Calculations on B2 WMo (Pm-3m) with WC (remark: doubtful: it includes the strain energy of another functional's geometry) yield an energy relative to the Cmm2 structure of -10.01 meV/atom.